First-principles data

rhombohedral P2 Se6 Si1 in R3, no. 146 / r2SCAN+rVV10 / electron DOS mass mde: 0.26 m0 / NC (300 K): 3.3e+18 cm⁻³ / energy separation to the next conduction band: 1.57 eV / effective hole mass: 1.8 m0 / hole density-of-states effective mass: 7.0 m0 / effective DOS Nv (T = 300 K): 4.6e+20 cm⁻³
tetragonal Pt3 Si1 in P4/mbm, no. 127 / r²SCAN / optical dielectric constant (real part, 633 nm): 2.5 / ε2 at 633 nm: 28